With rev-vdW-DF2//r²SCAN+rVV10, we obtain for the etch step HCl(g) → Cl (on 2 Ni) + H (on 1 Si) (HCl breaking its H-Cl bond) on bare NiSi(010), in the setting Pnma, whose b is the shortest axis (1.13 nm² cell) (remark: not checked against measurements; the surface is metastable, as it has a lower form) an E_ads before reaction (negative = bound) of -0.32 eV and an energy of reaction, separated reactants to product of -1.38 eV.
With RPBE + Boltzmann transport, we obtain for L11 PtCu (remark: the same calculation in r2SCAN missed its lab check) a phonon-limited electrical resistivity along a at 295 K of 3.23 uOhm cm, an electron-phonon resistivity at 295 K along [001] of 4.97 uOhm cm and an orientationally averaged phonon-limited resistivity at 295 K of 3.65 uOhm cm.
Calculations on a Sb-on-Sc substitution in ordered Sc0.125Al0.875N (space group Cm) (chemically ordered alloy, elemental reservoirs (Δμ_i = 0 for all species)) with HSE06 (remark: a hybrid suits this metal reservoir poorly; not checked against measurements) yield a defect formation energy with E_F halfway between the VBM and CBM of 5.69 eV, a favored charge state for the Fermi level at the gap center of 2 e, an E_f(q = +2, E_F = E_VBM) of 0.31 eV, an E_f(q = 0, E_F = E_VBM) of 7.25 eV, an E_f(q = -1, E_F = E_VBM) of 12.11 eV and an E_f(q = -2, E_F = E_VBM) of 17.13 eV.
With r²SCAN+rVV10, we obtain for the reaction Al* + F* + SiI4(g) → AlI* + SiFI3(g) at the added Al atom (originally bonded to 5 F) on α-AlF3(01-12) with an added AlF3 monomer (surface unit cell of 1.92 nm²) (remark: not checked against measurements) a ΔE_uptake of the ligand of -0.07 eV.
With r²SCAN+rVV10, we obtain for Si(OEt)4 adsorbed on Si0.5Ge0.5(100)-(2×1), with one H on each dimer atom (molecularly adsorbed at 0.82 per nm²) (remark: one random arrangement of the alloy) a shortest non-bonded adsorbate Si to surface H distance of 3.05 Å.
Calculations on N in an interstitial position in Au (space group Fm-3m) with PBEsol + defect scattering theory yield a Δρ_0/c in the dilute limit of 9.79 μΩ cm per at.%.
With LAK on r²SCAN geometries, we obtain for an O atom (bonded to 1 In and 2 Ga at 1.86 to 2.21 Å) in amorphous oxide with a metal composition of In:Ga:Zn = 2:3:1 (undefected host, quenched structure no. 2) (remark: such values missed their lab check; a learned potential made the glass) a C_Q (e²qQ/h) of ¹⁷O of 4.41 MHz.
Calculations on Hf5CuSb3 (space group P63/mcm) (r2SCAN-relaxed structure) with r²SCAN + SOC + Boltzmann transport with a constant mean free path (remark: the same calculation in r2SCAN missed its lab check; so anisotropic that a polycrystal's value can lie far from the mean) yield an ordinary Hall coefficient R_0 at 295 K in a weak field parallel to a (negative for electron-like carriers) of 2.57 ×10⁻¹⁰ m³/C, a low-field ordinary Hall coeff. (295 K, B ∥ c, n-type negative) of -24.4 ×10⁻¹⁰ m³/C and a direction-averaged ordinary low-field Hall coefficient R_H at 295 K (negative for electrons) of -6.43 ×10⁻¹⁰ m³/C.
With rev-vdW-DF2//r²SCAN+rVV10, we obtain for the reaction Ni* + CNCH3(g) → Ni(CNCH3)* at a top Ni atom (originally bonded to 5 Cl) on NiCl2(10-14) (surface unit cell of 1.44 nm²) (remark: not checked against measurements) a ΔE_uptake of the ligand of -1.17 eV.
Calculations on a Na-on-B substitution in cubic BN (defect charge +1, spin magnetic moment 3 μ_B) with PBEsol (remark: its small supercell probably lowers the symmetry; from a small supercell, whose images affect the defect strongly) yield a minimum principal value of the onsite force-constant tensor Φ_ii of the sodium atom of 16.6 eV/Å², an on-site force constant of Na along the intermediate principal axis of 17.2 eV/Å² and an on-site IFC of Na (stiffest axis) of 17.6 eV/Å².
Calculations on an In atom (bonded to 6 O at 2.09 to 2.29 Å) in low-density non-crystalline InGaZnO4 (mass density 5.53 g/cm³) (undefected host, quenched structure no. 3) with LAK on r²SCAN geometries (remark: such values missed their lab check, which had only other elements; a learned potential made the glass) yield a C_Q (e²qQ/h) of ¹¹⁵In of -229 MHz.
Calculations on P at a vacancy trap on the Al sublattice of CuAl2 (space group I4/mcm) (P with 2 Cu and 4 Al neighbors, incl. vacancy formation, μ_P from PH3 with H2 released, μ_Al from pure Al) with RPBE on rescaled r²SCAN geometries (remark: not checked against measurements) yield a dissolution energy neglecting zero-point vibrations of 0.63 eV and an E_sol incl. r2SCAN ZPE of 0.44 eV.
With r²SCAN+rVV10, we obtain for a rutile cell of 8 TiO2 formula units in which 2 In and 1 W occupy Ti sites (stress-free orthorhombic cell (Imm2), most stable ordering examined, axes of the rutile prototype with a ≤ b) (remark: not checked against measurements; from finite fields, so perhaps 2-3% low) a high-frequency dielectric constant along a of 5.13, a clamped-ion permittivity along the b axis of 5.13 and a clamped-ion dielectric constant in the c direction of 5.84.
With rev-vdW-DF2, we obtain for the (CH3)3CN(ads) layer on hex-MoSi2(10-11) (Si-term.) (1.78 nm² surface supercell) (remark: not checked against measurements; the surface itself rearranges; may be far too high, as forms that rebuild the surface were set aside) a ΔE_f per adsorbate at θ = 4.5 nm⁻² (ref. CH4(g), NH3(g), H2(g)) of 2.72 eV.
With B3LYP-D4/C-PCM with no outer waters, we obtain for aqueous-phase [Ta(HPO4)(OH)3(H2O)2] (distorted octahedral, singlet, ligand bound by 1 phosphoryl O, protonated at phosphoryl O; ligand, in any protonation state: phosphate) a highest harmonic vibrational frequency of 3821 1/cm.
Calculations on the third transition state in the aqueous cleavage of the Si-N bond of Si(NH2)3-NHSi(OH)3 (a cluster model of silicon nitride) by H3PO4 (3 further explicit waters, etchant at 1 mol/L, associative path; at this point: H transfer) with ωB97M-V/SMD//B3LYP-D4 yield a WBI(Si–N_leaving) of 0.44, an IAO-derived charge of the silicon center of 1.75 e and an IAO atomic charge on the departing N atom of -0.96 e.
Calculations on the reaction Si-N + HBr → Si-Br + H-N of one molecule with one Si-N bond in amorphous SiCN:H with a hydrogen content of 39 at.% (simulation cell Si36N22C28H54) (one typical 1.77 Å Si–N bond, bonded neighbours: 1 N and 3 C for the target Si, 3 Si for the outgoing N, whose back-bonds lie at 113° and 119° to the bond) with transition-state theory on r²SCAN+rVV10 (remark: not checked against measurements; the glass is a bond-switching model; may be several orders of magnitude too high; the highest of 2 saddles; the molecule is no longer intact at the start; rough, as the saddle's unstable mode wasn't resolved; no tunnelling or back reaction) yield a log10 rate coefficient (s⁻¹, molecule already at the bond, 25 °C) of -13.0.
With PBEsol ΔSCF on r²SCAN geometries, we obtain for a N–N defect pair (N_{C}–N_{C}) in C (space group Fd-3m) (charge 0, atom: C with 4 C at 1.52 to 1.55 Å, 2.3 Å from the defect) (remark: such values missed their lab check) a C 1s core-level shift relative to the perfect crystal of -0.21 eV.
With ωB97X-D3(BJ), we obtain for gaseous O2CH⁻ (singlet, anion of: the neutral radical of the formato ligand) a charge on each oxygen atom by Hirshfeld partitioning of -0.48 e and a net Hirshfeld charge on the CH fragment of -0.04 e.
Calculations on ScCp3 adsorbed on Al/Sc-terminated Al3Sc(111) with optB88-vdW//rev-vdW-DF2 (remark: the same calculation in rev-vdW-DF2 missed its lab check) yield an energy of adsorption (negative = exothermic) of -1.51 eV and a formation energy referenced to solid Sc and gas-phase CH4 and H2 of 12.99 eV.
Calculations on the reaction O-H* + Ta(NtBu)(NMe2)3 → O-Ta(NHtBu)(NMe2)3* (Ta(NtBu)(NMe2)3 = (tert-butylimido)tris(dimethylamido)tantalum) on a-SiO2 with an OH site density of 4.1 sites/nm² (1.45 nm² supercell, gas pressure 10 Pa) with transition-state theory on rev-vdW-DF2//r²SCAN+rVV10 (remark: this method missed its lab check on sticking probabilities; no saddle was found; one patch of a glass that a learned potential made; the reference surface relaxed to a lower form; the slab has a lower form) yield a log10 of the forward rate per site in s⁻¹ at 250 °C, ignoring the reverse reaction of 4.1.
Calculations on pseudomorphic Os on Ni(111) with r²SCAN+rVV10 (remark: this method missed its lab check on wetting; the program warned about an electronic state) yield a formation energy per atom of monolayer 1 relative to the unstrained bulk metal (negative = wetting) of 1.15 eV, a ΔE per atom for adding monolayer 2 from unstrained bulk metal of 1.28 eV, a ΔE per atom for adding monolayer 3 from unstrained bulk metal of 1.31 eV, a change in surface energy on adding the first monolayer, relative to the bulk metal of 3.56 J/m2, an energy released per atom on forming the first monolayer from free gas-phase atoms (positive if exothermic) of 7.41 eV and an energy per atom for the first ML to go subsurface, under the outermost substrate layer of 0.11 eV.
With LDA, we obtain for MgO in the rock-salt structure with Ba occupying 2 of the 16 Mg sites in the cell (one quasi-random cell, stress-free, space group Fmm2, pseudocubic axes a ≤ b ≤ c) (remark: the same calculation in r2SCAN+rVV10 missed its lab check; the rock-salt cell is partly reconstructed) a wavenumber of the soft transverse optical phonon polarised along a of 345 1/cm, a soft-mode frequency along the b axis of 204 1/cm, an ω_soft (E ∥ c) of 204 1/cm, a Δε_soft/ε_ion along a of 0.13, a soft-mode fraction of the ionic dielectric constant along b of 0.11 and a c-axis soft-mode contribution normalized to the c-axis ionic dielectric constant of 0.11.
With TASK, we obtain for O vacancy in the vicinity of the a-SiO2/a-Al2O3 interface (0.5 Å from interface 2 in a-Al2O3, coordinated by 3 Al) (remark: one site in one model; includes a wider rearrangement of the stack; not converged with the cell's size; a lower structure may be missing; the same calculation in HSE06 missed its lab check) a (+2/0) charge transition level above the a-Al2O3 VBM of 3.11 eV.
With RPBE//rev-vdW-DF2, we obtain for SiH3SiH2SiH2* dissociation into SiH3SiH2* + SiH2* on ScSi(010) with a mixed Sc/Si termination (c < a < b) (remark: not checked against measurements; the program warned about an electronic state) a reaction energy E_rxn, non-interacting separate adsorbates of -0.30 eV.
Calculations on a Zn atom (bonded to 4 O; 3.41 Å from the defect) at an O vacancy (charge 0; the missing O was bonded to 2 In and 2 Zn; nearest metals In at 1.4 Å, Zn at 2.1 Å, In at 2.7 Å, Zn at 3.2 Å and Zn at 3.3 Å) in amorphous indium-zinc oxide (1:3 In:Zn) with r²SCAN (remark: not checked against measurements; a learned potential made the glass; includes a lasting rearrangement of the glass; with the core hole its sign may differ) yield an initial-state Zn 1s core-level shift (CLS) from the mean Zn binding energy in the defect-free film of -0.09 eV and an initial-state zinc 1s core-electron binding energy minus that of the same atom without the defect of -0.02 eV.
Calculations on surface decomposition of SiF3N(CH3)2* to SiF2N(CH3)2* + F* on the Si termination of NbSi2(10-12) with rev-vdW-DF2 (remark: not checked against measurements) yield a reaction energy E_rxn, non-interacting separate adsorbates of -0.82 eV.
With r²SCAN with semicore states, we obtain for an O atom (bonded to 3 In at 2.06 to 2.17 Å) in amorphous indium-gallium oxide (2:1 In:Ga) (undefected host, quenched structure no. 2) (remark: such values missed their lab check; a learned potential made the glass) a C_Q (e²qQ/h) of ¹⁷O of 4.30 MHz.
With CCSD(T)//ωB97X-D3(BJ), we obtain for the gas-phase dissociation SnHMe → SnH + CH3 (remark: not checked against measurements) a bond dissociation energy at 0 K of 2.30 eV.
With PBE0-D3(BJ), we obtain for gaseous [FeI2]2 (remark: a ground state's spin is unsure) a molecular dipole of 0.11 D, a HOMO level of -7.52 eV, a calculated HOMO-LUMO separation of 4.23 eV, a zero-point vibrational energy (ZPVE) of 9.1 kJ/mol, a molar entropy under standard conditions of pressure, 298 K of 479 J/(mol K) and a harmonic wavenumber of the strongest infrared band of 288 1/cm.
Calculations on Co–ring bond cleavage on Si-terminated CoSi2(111) (Co(cyclo[C(CHCH3)CHCHCHCH])* → Co* + cyclo[C(CHCH3)CHCHCHCH]*) with optB88-vdW//rev-vdW-DF2 (remark: the same calculation in rev-vdW-DF2 missed its lab check; the program warned about an electronic state) yield a forward activation barrier from the adsorbed reactant of 1.30 eV.
With r²SCAN+rVV10, we obtain for one Pt atom on suspended single-layer 1H-WSe2 with two adjacent Se2 double vacancies, each an empty column (at the site where it adsorbs) a Bader partial charge of platinum of -0.53 e, a local magnetic moment on the Pt atom from Hirshfeld partitioning of 0.00 μB, a total spin moment M_tot of 0 μB and a minimum Pt–W distance of 2.57 Å.